Computed values

hexagonal NW (P6<sub>3</sub>mc, No. 186), P<sub>N</sub>, substitution level 1/18; DFT-PBEsol; substitution energy E<sub>sub</sub>: 0.0 eV